HSE06+D3(BJ) gives a sheet of YClBr2 [C2/m] (2 layers) an E_vac − E_CBM of 3.10 eV. r²SCAN predicts that a (001) film of Sr2Sn (about 10 Å thick, with Ca for the outermost Sr) has an E_vac − E_CBM of 2.40 eV.